* CsRbLi2Mg2O4 in Cm: PBE0 computed band gap Eg 5.55 eV
* HfSn3S8 in R-3m: r2SCAN+rVV10 computed band gap Eg 1.04 eV
* TeSe2 in #12: HSE06+D3(BJ) computed band gap Eg 0.45 eV
* Zn4Cd2S3Te3 in #156: SG4 computed band gap Eg 0.00 eV
* HfTlLiF6 in #149: DFT-HSE06 computed band gap Eg 6.82 eV
* Mg2Sn4Se5Te in P3m1: DFT-HSE06 (remark: doubtful) computed band gap Eg 0.26 eV
* Zn2SCl2 in #164: r2SCAN+D3(BJ) computed band gap Eg 1.95 eV
* BaSr2Al3Sn3H3 in R3: rSCAN computed band gap Eg 0.82 eV